Simulation summary

| Compound | Space group | Method | Result |
|---|---|---|---|
| RbPbThF₇ | No. 11 | DFT-r2SCAN | density 6.25 g/cm³; energy above competing phases 44 meV/atom; cohesive energy 5.16 eV/atom |
| Mg4VO5 | Immm | DFT-r2SCAN | volume 9.4 Å³/atom |